Calculated properties

## B-tantalum(V) oxide, Mo-on-Ta substitution (Mo_Ta), 12.5% Mo substitution
r²SCAN results
unit cell dimension a: 12.83 Å
lattice constant b: 4.885 Å
lattice constant c: 5.526 Å
mean dopant–neighbour distance over the 6 closest atoms: 1.990 Å
change in average atomic volume: -0.325 %

## stannite copper zinc tin sulphide, Nb-on-Zn substitution (Nb_Zn), 1 out of 4
r²SCAN results
unit cell dimension a: 5.525 Å
lattice constant c: 10.66 Å
mean dopant–neighbour distance over the 4 closest atoms: 2.314 Å
change in average atomic volume: 2.632 %

## CoIr2V [P4/mmm, #123], Ti-on-vanadium substitution (Ti_V), 1 out of 8
r²SCAN results
unit cell dimension a: 3.769 Å
lattice constant c: 3.620 Å
mean dopant–neighbour distance over the 12 closest atoms: 2.659 Å
change in average atomic volume: 0.478 %

## Al5InSb6 [Cm, #8], S-on-Sb substitution (S_Sb) (site 6 of 6), 1 out of 18
r²SCAN results
unit cell dimension a: 16.24 Å
lattice constant b: 4.371 Å
lattice constant c: 10.46 Å
mean dopant–neighbour distance over the 4 closest atoms: 2.533 Å
change in average atomic volume: -1.533 %